Computed values

With DFT-r2SCAN, we obtain for BaCa2I6 [P-31m] an incompressibility of 18 GPa. With DFT-r2SCAN, we obtain for Ho5Ni2Bi [I4/mcm] an incompressibility of 65 GPa. With r2SCAN+rVV10, we obtain for Ba3Ag4Sn4 [Immm] an incompressibility of 49 GPa. With r2SCAN+rVV10, we obtain for La3Pd2Cu3 [P-62m] an incompressibility of 75 GPa. With DFT-r2SCAN, we obtain for Ag3Au2Sn [Fddd] an incompressibility of 108 GPa. Calculations on ThCoSi2 [Cmcm] with DFT-r2SCAN yield an incompressibility of 148 GPa. Calculations on Fe2Co [I4/mmm] with DFT-r2SCAN yield an incompressibility of 196 GPa. Calculations on KCa(CO3)F [P-6m2] with DFT-r2SCAN yield an incompressibility of 60 GPa.